Simulation summary

(001) Co8Ga surface in I4/mmm, 7.0 Å film; HSE06 (remark: doubtful: the cells may be in different spin or electronic states, so their differences needn't come from the stated change); net magnetic moment μ: 1.60 μ_B/atom
VSe2 in P63/mmc, sheet, 4 layers; r2SCAN; net magnetic moment μ: 0.35 μ_B/atom
TiPd2Zn3 in P4mm, (110) surface, 6.7 Å film; LDA; net magnetic moment μ: 0.00 μ_B/atom
(100) MgFe4Sn6 surface in I-42m, 9.8 Å film; optB88-vdW; net magnetic moment μ: 0.76 μ_B/atom
Ir2Co4Pt in Imm2; PBEsol (remark: doubtful); net magnetic moment μ: 0.73 μ_B/atom
(100) LaCo2SiP surface in I4mm, 3.9 Å film; PBEsol; net magnetic moment μ: 0.00 μ_B/atom
Sr3Mn2NiO9 in P-3m1; vdW-DF2; net magnetic moment μ: 0.40 μ_B/atom
MgCr5Te3Se5 in Cm; PBEsol; net magnetic moment μ: 1.14 μ_B/atom
MgMnAu2 in P4/mmm; OFR2; net magnetic moment μ: 1.04 μ_B/atom
Pt4Ni5, (100) film, about 8 Å thick ({110} on the underlying cubic axes), with Cu for the outermost Ni; PBEsol; net magnetic moment μ: 0.27 μ_B/atom
NbVFe2 in P4/mmm, (110) surface, 7.9 Å film; PBEsol (remark: doubtful); net magnetic moment μ: 0.25 μ_B/atom
VRe2O8 in P-3m1; vdW-DF2; net magnetic moment μ: 0.25 μ_B/atom
(11-20) CaMn2Sb2 surface in P-3m1, 8.3 Å film; PBEsol (remark: not the ground state); net magnetic moment μ: 1.43 μ_B/atom
(110) CrPd4 surface in I4/m, 8.6 Å film; PBEsol (remark: not the ground state); net magnetic moment μ: 0.60 μ_B/atom
(11-20) CsNdS2 surface in R-3m, 4.2 Å film; r2SCAN+SOC; net magnetic moment μ: 0.75 μ_B/atom
Ir3Co in Imm2, (100) surface, 6.7 Å film; r2SCAN; net magnetic moment μ: 0.93 μ_B/atom
Co4PdNi in P3m1, (11-20) surface, 7.6 Å film; PBEsol; net magnetic moment μ: 1.32 μ_B/atom
Ag2RhAu in Cmmm; LDA; net magnetic moment μ: 0.11 μ_B/atom
(100) Co3Ni8 surface in C2/m, 11.3 Å film; HSE06; net magnetic moment μ: 1.13 μ_B/atom
Mn2AuC in R-3m; r2SCAN; net magnetic moment μ: 1.41 μ_B/atom
(100) UCuSb2 surface in P4/nmm, 6.4 Å film; optB86b-vdW+SOC; net magnetic moment μ: 0.47 μ_B/atom
ScMn2Al4 in I4/mmm; HSE06; net magnetic moment μ: 0.75 μ_B/atom
UHg2 in P6/mmm; r2SCAN; net magnetic moment μ: 1.12 μ_B/atom
GdPdSn in P-62m; BEEF-vdW; net magnetic moment μ: 2.37 μ_B/atom
PuIn in P4/mmm; TM; net magnetic moment μ: 2.87 μ_B/atom
Cr5Mn, thin film exposing the (100) face, about 13 Å thick ({100} on the underlying cubic axes); BEEF-vdW (remark: doubtful); net magnetic moment μ: 0.46 μ_B/atom
Cu2MnGeS4 in Fmm2; PBEsol; net magnetic moment μ: 0.62 μ_B/atom
PrPdGa in Pnma; MS0; net magnetic moment μ: 0.79 μ_B/atom
(100) TiNbO4 surface in Pmma, 5.8 Å film; r2SCAN; net magnetic moment μ: 0.06 μ_B/atom
Y4Co4InGa in P4/m; PBEsol (remark: doubtful); net magnetic moment μ: 0.15 μ_B/atom
(110) V4Fe5Ga surface in P4/mmm, 6.0 Å film; PBEsol; net magnetic moment μ: 0.03 μ_B/atom
(101) Hf4CoAg surface in P4/mmm, 9.1 Å film; HSE06; net magnetic moment μ: 0.13 μ_B/atom